GaAl3B2P6 (C2), neutral Cu interstitial, 36-atom cell, from the pure elements
functional: HSE06 hybrid DFT
remark: doubtful: it includes the strain energy of another functional's geometry
formation energy: 2.3 eV